First-principles data

Task: estimate the DFT (PBEsol) result for Cs4TiSnCl12 (space group P4/mmm) (at 1 GPa) (remark: doubtful).
Answer: orientationally averaged effective hole mass (harmonic average) 2.083 m_e

Q: What does DFT (PBE) give for TlGaSeTe (space group Fmmm) (+1% uniaxial strain along [100])?
A: The orientationally averaged effective hole mass (harmonic average) is 0.496 m_e, the elastic strain energy is 0.542 meV per atom and the σ_uniaxial (tensile > 0) is 0.617 GPa.

Task: estimate the DFT (PBE) result for Zn2SnGeO6 (space group R3) (+2% uniaxial strain along [0001]) (remark: doubtful).
Answer: orientationally averaged effective hole mass (harmonic average) 2.114 m_e

Q: What does rev-vdW-DF2 give for Pd3P2S8 (space group P-3m1) (+3% uniaxial strain along [1-100], other dimensions held)?
A: The orientationally averaged effective hole mass (harmonic average) is 1.340 m_e, the elastic strain energy is 1.628 meV per atom and the σ_uniaxial (tensile > 0) is 0.739 GPa.

Task: estimate the DFT (PBE) result for Al6PAs5 (space group Pm) (-3% biaxial strain in the (001) plane).
Answer: orientationally averaged effective hole mass (harmonic average) 0.272 m_e

Task: estimate the DFT-LDA result for SiO2 (space group Ama2) (+2% biaxial strain in the (100) plane, other dimensions held) (remark: doubtful).
Answer: orientationally averaged effective hole mass (harmonic average) 3.467 m_e

Q: What does LDA (VWN) give for ordered In0.5Ga0.5S (space group R3m)?
A: The orientationally averaged effective hole mass (harmonic average) is 0.250 m_e.

Q: What does r2SCAN meta-GGA give for MgCd3S2Se2 (space group Amm2)?
A: The orientationally averaged effective hole mass (harmonic average) is 0.371 m_e.

Task: estimate the DFT (PBEsol) result for ordered Si0.5Sn0.5 (space group R3m) (-3% biaxial strain in the (0001) plane, other dimensions held).
Answer: orientationally averaged effective hole mass (harmonic average) 0.138 m_e, elastic strain energy 25.56 meV per atom and direction-averaged in-plane stress σip (positive for tension) -5.397 GPa

Q: What does DFT (PBEsol) give for KAs4O6I (space group P6/mmm) (+1.5% biaxial strain in the (0001) plane, other dimensions held)?
A: The orientationally averaged effective hole mass (harmonic average) is 0.899 m_e, the elastic strain energy is 4.641 meV per atom and the direction-averaged in-plane stress σip (positive for tension) is 2.736 GPa.

Q: What does rSCAN give for MgZnSSe (space group P3m1)?
A: The orientationally averaged effective hole mass (harmonic average) is 0.454 m_e.

Q: What does LAK give for TiSi3O8 (space group P3) (at 1.5 GPa)?
A: The orientationally averaged effective hole mass (harmonic average) is 1.942 m_e.